Simulation summary

With GGA-PBEsol, we obtain for YbMg₂Sb₂ (space group P-3m1, trigonal) (-1.5% biaxial strain in the (0001) plane) (remark: doubtful; 4f levels left out) a calculated band gap of 0.72 eV. With r²SCAN, we obtain for CsCd₄As₃ (space group R-3m, rhombohedral) an energy of formation of -0.36 eV/atom. With r²SCAN, we obtain for NbCoNi₂Al₂ (space group Amm2, orthorhombic) (remark: doubtful: it includes the strain energy of another functional's geometry) an energy of formation of -0.37 eV/atom. With EAM (force field), we obtain for Fe₄Co₃Ni (space group P4/mmm, tetragonal) a volume of 11.4 Å³/atom.